First-principles data

Ba4Sn3O10 (Ruddlesden-Popper), fully relaxed, space group I4/mmm, axes of the ideal Ruddlesden-Popper cell with a ≤ b by r²SCAN+rVV10 (remark: this method missed its lab check) → soft-mode share of the a-axis lattice permittivity 0.31, fractional soft-mode contribution to ε_ion along b 0.31